Simulation summary

transition-state theory on rev-vdW-DF2//r2SCAN+rVV10 gives the etch step (*Ge)2(*SiH)SiH + H2O2(g) → (*Ge)(*SiH)SiH(OH) + *Ge(OH) (H2O2 breaking the Si-Ge back bond; Ge in place of two of the site's Si neighbours) on (2×1) Si(100) with H on every dimer atom, one each (1.18 nm² surface cell) (remark: r2SCAN+rVV10 missed its lab check on barriers; a lower path may exist; a structure isn't fully relaxed) a common logarithm of the reaction frequency per free site in s⁻¹ at 25 °C, gas supplied at 1 Torr of -5.8, a common logarithm of the reaction frequency per free site in s⁻¹ at 250 °C, gas supplied at 1 Torr of -2.3, a common logarithm of the reaction frequency per free site in s⁻¹ at 600 °C, gas supplied at 1 Torr of -0.2, a log10 k_ads→TS (s⁻¹) at 25 °C, adsorbed state as reactant of 0.5, a log10 k_ads→TS (s⁻¹) at 250 °C, adsorbed state as reactant of 5.5 and a log10 k_ads→TS (s⁻¹) at 600 °C, adsorbed state as reactant of 8.2.
transition-state theory on RPBE//r2SCAN+rVV10 gives the reaction O-MoCl4* + BH3 → O-MoHCl3* + BH2Cl (ligand swap with a co-reactant; following O-H* + MoCl5 → O-MoCl4* + HCl; the grafted Mo is bonded to one O of the surface) on hydroxylated α-cristobalite SiO2(101) with 4.9 single silanols per nm² (1.63 nm² surface cell) (remark: not checked against measurements; the products lie above the transition state) a log10 of the number of barrier crossings per second per free site from the gas at 1 Torr, 200 °C of -1.0, a log10 of the number of barrier crossings per second per free site from the gas at 1 Torr, 300 °C of -0.3, a log10 of the number of barrier crossings per second per free site from the gas at 1 Torr, 400 °C of 0.1, a log10 k_ads→TS (k in s⁻¹) at 100 °C of 4.1, a log10 k_ads→TS (k in s⁻¹) at 200 °C of 6.2 and a log10 k_ads→TS (k in s⁻¹) at 300 °C of 7.5.
transition-state theory on RPBE//r2SCAN+rVV10 gives the reaction SiH4(g) + H* → SiH3* + H2(g) (exchange with a surface group; the molecule's Si atom gives one of its own H atoms to the leaving group, and takes the surface's) at a surface Si atom on H-covered Si0.5Ge0.5(001) 2×1 surface, epitaxially strained by −2.0% to match Si (2.36 nm² surface cell) (remark: not checked against measurements; one random arrangement of the alloy) a log10 of the number of barrier crossings per second per free site from the gas at 1 Torr, 400 °C of -12.5, a log10 of the number of barrier crossings per second per free site from the gas at 1 Torr, 600 °C of -8.3, a log10 of the number of barrier crossings per second per free site from the gas at 1 Torr, 800 °C of -5.6 and a log10 of the number of barrier crossings per second per free site from the gas at 1 Torr, 1000 °C of -3.7.